Computed values

transition-state theory on rev-vdW-DF2//r2SCAN+rVV10 (no better than guessing on published processes) gives the initial uptake of (tert-butylimido)tris(dimethylamido)tantalum after the inhibitor aniline (100 Pa; a layer with a one-molecule gap in each cell wherever it stays) on clean tungsten (110) versus OH-terminated amorphous SiO$_{2}$ (4.1 OH/nm²) (precursor partial pressure 10 Pa) (remark: this method missed its lab check on sticking probabilities; first steps on ideal surfaces, not a film's selectivity; one patch of a glass that a learned potential made; the limits are for a further step that takes 1 s or no time; the slab has a lower form; this approach missed its lab check on selectivity; uptake on W(110) may be too high) a lower limit of log10 of the uptake rate on W(110) over that on SiO2 (250 °C) of -4.7, a lower limit of log10 of the uptake rate on W(110) over that on SiO2 (350 °C) of -7.5, a upper limit of log10 of the uptake rate on W(110) over that on SiO2 (250 °C) of 0.0 and a upper limit of log10 of the uptake rate on W(110) over that on SiO2 (350 °C) of 0.1.

harmonic transition-state theory on optB88-vdW//rev-vdW-DF2 predicts that cyclo[C(CC)CCHCHCHCH]* + * → cyclo[C(CC)CCCHCHCH]* + H* over Ru(10-15) (remark: the same calculation in rev-vdW-DF2 missed its lab check on barriers) has a log10 of the forward rate constant in s⁻¹ (200 °C) of 6.9, a log10 of the forward rate constant in s⁻¹ (300 °C) of 8.1, a log10 of the forward rate constant in s⁻¹ (400 °C) of 8.9 and a log10 of the backward rate constant in s⁻¹ (300 °C, per site at unit coverages) of 7.3.

rev-vdW-DF2 predicts that an overlayer of CHC on the TiSi$_{2}$(131) slab terminated by both Si and Ti atoms (Strukturbericht C54, bulk axes a < b < c) (1.11 nm² of surface per periodic cell) (remark: not checked against measurements; the surface itself rearranges; lies above a mixture of thinner and denser layers in rev-vdW-DF2) has a mean formation energy per adsorbate (7.2 per nm², against CH4(g) and H2(g)) of 3.19 eV.

r2SCAN on HSE06 geometries gives an oxygen–vacancy defect pair ($\mathrm{O_{As}}$–$\mathrm{V_{Ga}}$) in cubic GaAs (charge -1, spin 1/2, about Cs symmetry, nucleus: Ga with 4 As at 2.43 to 2.48 Å, 2.43 Å from the atom with the most spin, mean of 2 alike) (remark: rough, as it's sensitive to the k-mesh; the isotropic part lacks core polarization; in a test radical the isotropic part was over 25% off the all-electron value) an isotropic ⁶⁹Ga hyperfine coupling a of -24.9 MHz and an axial ⁶⁹Ga hyperfine coupling b (A∥ = a + 2b) of 1.91 MHz.

r2SCAN+rVV10 predicts that AlN (wurtzite), Ga content 4.17% and Lu content 4.17% of cation sites (cell and ions relaxed to zero stress, single Al$_{44}$Ga$_{2}$Lu$_{2}$N$_{48}$ SQS cell) has a mean Born effective charge of N (perpendicular to c) of -2.56 e and a mean Born effective charge of N (along c) of -2.71 e.

HSE06 ΔSCF predicts that an Al atom (bonded to 6 O at 1.81 to 2.14 Å; 1.9 Å into the amorphous Al2O3 from the interface at the Si face (0001) of 4H-SiC) in a stack of Al$_{2}$O$_{3}$ on (0001)-oriented SiC (4H polytype) (remark: atoms' shifts narrowly missed their lab check; one small model of the interface; the frozen core made Al's shifts 12% off in test molecules) has a core-level Al 2p binding-energy shift (relative to the mean line inside the amorphous Al2O3) of -0.91 eV.

ωB97M-V//ωB97X-D3(BJ) gives the gas-phase dissociation ZnEtCl⁺ → ZnCl⁺ + C2H5 (remark: not checked against measurements) a dissociation energy at 0 K of 2.30 eV.

r2SCAN+rVV10 gives the reaction Ga (adatom) + In (top layer) → Ga (top layer) + In (adatom) (incorporation of an adatom) on clean (11-20)-oriented InN surface (cell cross-section 1.40 nm² parallel to the surface) (remark: includes a rearrangement of the surface) a mean length of the Ga atom's bonds to the host (in the top layer) of 1.87 Å.

r2SCAN meta-GGA gives an O atom (bonded to 4 Zn; 3.89 Å from the defect) at an O vacancy holding one H (charge -1; as H on metal; the missing O was bonded to 4 Zn; nearest metals Zn at 1.8 Å, Zn at 1.8 Å, Zn at 2.2 Å, Zn at 2.7 Å and Zn at 3.3 Å) in amorphous gallium-zinc oxide (1:5 Ga:Zn) (remark: such values missed their lab check; a learned potential made the glass; metals trap two of the electrons, and in HSE06 such forms are almost never as stable as charge +1) a quadrupole coupling C_Q of ¹⁷O of -2.87 MHz and a field-gradient asymmetry η of 0.72.

r2SCAN meta-GGA gives a nitrogen dopant on an oxygen site in ordered Hf$_{0.5}$Zr$_{0.5}$O$_{2}$ [Pc, monoclinic] (ordered phase of the alloy, minimum-energy defect configuration at each q) (remark: not checked against measurements) a relaxation volume (charge -1, Fermi level at the valence band top) of 2.7 Å³, a relaxation volume (charge -1, Fermi level at the conduction band bottom) of 0.6 Å³, a slope of the formation energy with tensile biaxial strain in the (001) plane (charge -1, Fermi level at the valence band top) of -28 meV/% and a slope of the formation energy with tensile strain under uniaxial stress along [100] (charge -1, Fermi level at the valence band top) of 18 meV/%.

DFT-LDA predicts that wurtzite GaN with Be on 8.33% of the cation sites and Si on 8.33% of the cation sites (stress-free, one quasi-random Ga40Be4Si4N48 cell, single domain) (remark: the same calculation in r2SCAN+rVV10 missed its lab check) has a piezoelectric constant d33 of 2.4 pm/V, a piezoelectric constant d31 of -1.3 pm/V, a piezoelectric constant d15 of -2.8 pm/V and a piezoelectric constant d33,f of a clamped film (along c) of 1.73 pm/V.

PBEsol ΔSCF on r2SCAN geometries gives an aluminum–platinum defect pair ($\mathrm{Al_{Si}}$–$\mathrm{Pt_{Si}}$) in c-Si (charge -1, atom: Si with 3 Si at 2.31 to 2.36 Å and 1 Pt at 2.33 Å, 2.3 Å from the defect) (remark: such values missed their lab check; the ground state's spin is unsure; one k-point can split like atoms by about 0.3 eV; the frozen core may make Si's shifts 10 to 20% too large) a core-level Si 2p binding-energy shift (relative to the perfect crystal) of -0.82 eV.

rev-vdW-DF2 gives single Ir atom on unsupported 1H-phase TaS$_{2}$ monolayer with one substitutional O at an upper-face S site (remark: not checked against measurements; a trap on the path costs more to leave; from below, a trap on the path costs more to leave) a barrier to pass through the sheet from where it lands (from above) of 1.80 eV and a barrier to pass through the sheet from where it lands (from below) of 2.22 eV.

PBE0-D3(BJ)//ωB97X-D3(BJ) gives the Ni(CO)$_{2}$ + PF$_{3}$ dissociation channel of the isolated Ni(CO)$_{2}$(PF$_{3}$) molecule (remark: not checked against measurements) a bond dissociation energy at 0 K of 1.32 eV.

ωB97M-V//r2SCAN+rVV10 gives the reaction Y* + 3 F* + 2 Ga(NMe2)3(g) → Y vacancy + YF(NMe2)2(g) + 2 GaF(NMe2)2(g) at a top Y atom (originally bonded to 8 F) on YF$_{3}$(010) surface (simulation cell with a 1.66 nm² cross-section parallel to the surface) (remark: r2SCAN+rVV10 missed its lab check on which materials etch) an overall reaction energy per atom removed of 8.16 eV.

r2SCAN + Landauer transport gives fcc Cu Σ5 (310)[001] symmetric tilt grain boundary with F segregant (substitutional at Cu site, 4.95 solute atoms/nm²) (remark: this method missed its lab check on pure metals' clean boundaries; the solute changed the boundary's structure) a specific resistance added to the clean boundary's of 0.584 fΩ m², a specific resistance of 0.737 fΩ m², a mean electron reflection probability of 45.7 % and a Landauer conductance per area of 0.6207 ×10¹⁵ S/m².

r2SCAN+rVV10 gives pseudomorphic Al on TiN(111), θ_O = 1 ML on the sites of the next N plane (remark: this method missed its lab check on wetting; an idealized termination) an energy per atom to add monolayer 1 from the unstrained bulk metal (negative if it wets) of -0.07 eV, an energy per atom to add monolayer 2 from the unstrained bulk metal of 0.28 eV, an energy per atom to add monolayer 3 from the unstrained bulk metal of 0.03 eV, a change in surface energy from the first monolayer, against the bulk metal of -0.15 J/m² and a binding energy per atom of the first monolayer against free atoms (positive if bound) of 3.81 eV.

RPBE predicts that LiTaO3 [R3c] (LiNbO3-type structure, in shear on (0001) along [1-100], other stresses relaxed) has a true shear stress (at 1.4% shear strain) of 0.88 GPa, a true shear stress (at 3.5% shear strain) of 2.08 GPa, a true shear stress (at 7% shear strain) of 3.61 GPa, a true shear stress (at 8.8% shear strain) of 4.07 GPa, a true shear stress (at 10.5% shear strain) of 4.19 GPa and a true shear stress (at 12.2% shear strain) of 4.04 GPa.

a mean-field microkinetic model on r2SCAN+rVV10//rev-vdW-DF2 (worse than guessing on published processes) predicts that thermal ALD of PtSi on Si-terminated PtSi(011) (axes b < a < c) from Pt(acac)2, then SiH2I2 (doses: 10 Pa for 2 s then 100 Pa for 10 s, with 5 s purges, acac: acetylacetonate) (remark: this model missed its lab check; the model has no sink for the precursor's carbon, so any that stays limits growth; saturation is unsure, as dense layers rebuild the surface; no growth of PtSi, with solid SiO2 favoured; that may be false, as this functional puts deposition too far uphill; not yet steady) has a net Pt growth per cycle (400 °C) of 0.00 atoms/nm² and a net Si growth per cycle (400 °C) of 0.00 atoms/nm².

a collision-limit estimate on ωB97M-V//PBE0-D3(BJ) predicts that the gas-phase reaction Te(iPr)Cl → TeCl + iPr (remark: not checked against measurements; spin-orbit coupling is treated only roughly) has a log10 of an upper bound on the high-pressure rate constant in s⁻¹ (200 °C) of -3.7, a log10 of an upper bound on the high-pressure rate constant in s⁻¹ (300 °C) of 0.2 and a log10 of an upper bound on the high-pressure rate constant in s⁻¹ (400 °C) of 2.9.

HSE06 (partly with r2SCAN force constants) + T-matrix and Boltzmann transport gives an indium dopant on a boron site in cubic BN (charge q = 0, n$_{def}$ = 1×10²⁰ cm⁻³) (remark: the same calculation in r2SCAN missed its lab check; from a small supercell, whose images affect the defect strongly) a mean phonon-defect scattering rate from the mass change alone (3 THz) of 2.2 ns⁻¹, a mean phonon-defect scattering rate from the mass change alone (4 THz) of 11 ns⁻¹, a mean phonon-defect scattering rate from the mass change alone (6 THz) of 400 ns⁻¹, a mean phonon-defect scattering rate from the mass change alone (8 THz) of 340 ns⁻¹, a mean phonon-defect scattering rate from the mass change alone (12 THz) of 71 ns⁻¹ and a mean phonon-defect scattering rate from the mass change alone (16 THz) of 59 ns⁻¹.

LAK on r2SCAN geometries predicts that an O atom (neighbours Ga at 1.79 Å (which has 4 O), In at 2.09 Å (5 O), In at 2.21 Å (4 O); 2.82 Å from the defect) at an O vacancy (charge 0; the missing O was bonded to 1 In, 1 Ga and 1 Zn; nearest metals In at 1.5 Å, Zn at 1.7 Å, Ga at 2.7 Å, Zn at 2.9 Å and Zn at 3.5 Å) in a-InGaZnO$_{4}$ (low density, 4.75 g/cc) (remark: such values missed their lab check; a learned potential made the glass; includes a lasting rearrangement of the glass) has a quadrupole coupling C_Q of ¹⁷O of 4.11 MHz and a field-gradient asymmetry η of 0.61.

LAK on r2SCAN geometries gives a Zn atom (bonded to 4 O; 3.62 Å from the defect) at an O vacancy (charge 0; the missing O was bonded to 2 In and 2 Zn; nearest metals Zn at 1.7 Å, In at 2.0 Å, In at 2.1 Å, Zn at 2.4 Å and In at 3.2 Å) in amorphous In-Ga-Zn oxide (In:Ga:Zn = 1:1:2) (remark: such values missed their lab check; a learned potential made the glass; the sign means little, as η is near 1) a quadrupole coupling C_Q of ⁶⁷Zn of -17.6 MHz.

r2SCAN+rVV10 gives Si(nPr)(OMe)3 adsorbed on bare Mo(110) (non-dissociative adsorption, θ = 0.65 nm⁻²) (remark: at best metastable, as a reacted form is lower in r2SCAN+rVV10) a net Bader charge on the adsorbate of -0.14 e and a work function change on adsorption of -1.60 eV.

r2SCAN meta-GGA predicts that La on Hf's site in a stack of monoclinic HfO2(010) between TiN(001) electrodes with 3.7 more O per nm² (2.8 Å from the electrode's outer plane at interface 1, at a site bonded to 6 O, 9.4×10¹³ per cm²) (remark: one site in one model; only its sign was checked against measurements) has a shift of the electron barrier (positive if the effective work function rises) of 0.26 eV.

B2GP-PLYP-D3(BJ)//ωB97X-D3(BJ) gives the gas-phase dissociation SiH3(iPr) → SiH2(iPr) + H (remark: not checked against measurements) a bond dissociation energy at 0 K of 3.84 eV.

r2SCAN meta-GGA predicts that a silicon dopant on a gallium site in monoclinic Ga$_{2}$O$_{3}$ (charge +1, on the Ga site with 4 O at 1.84 to 1.87 Å, atom: Ga with 4 O at 1.83 to 1.89 Å, 3.0 Å from the defect) has a Bader charge of Ga (ground state) of 1.92 e and a change in the Bader charge of Ga (from the perfect crystal) of 0.01 e.

r2SCAN+rVV10 predicts that fluorinated ZnO(10-10) (wurtzite, rearranged, with F) + 6.0 adsorbed HF per nm² (simulation cell with a 1.34 nm² cross-section parallel to the surface) (remark: a rebuilt layer, which a real surface needn't reach) has a mean Bader charge (added H bonded to 1 O) of 0.62 e and a mean H-O bond length (added H bonded to 1 O) of 0.970 Å.

DFT (PBEsol) predicts that Li$_{2}$Ga [Cmcm, orthorhombic] (structure optimized with r2SCAN, axes chosen so that b > a > c) has a mean Fermi velocity of 8.81 ×10⁵ m/s.

PBEsol ΔSCF on HSE06 geometries gives the mean line of the regular Si atoms inside the amorphous SiO2 in a stack of amorphous SiO$_{2}$ on the (-201) surface of β-Ga$_{2}$O$_{3}$ (remark: one small model of the interface) a core-level Si 2p binding energy (from the valence band maximum of β-Ga2O3, calibrated to one measured line) of 101.11 eV.

r2SCAN-D4//PBE0-D3(BJ) predicts that the gas-phase reaction SiCpF3 → SiCpF2 + F has a bond dissociation enthalpy at 298 K of 660.1 kJ/mol.

LAK predicts that BaIrIn$_{2}$ [Cmcm, orthorhombic] (at the r2SCAN equilibrium geometry, lattice constants ordered a < c < b) has a ballistic conductance per area (across the (111) plane) of 0.386 ×10¹⁵ S/m².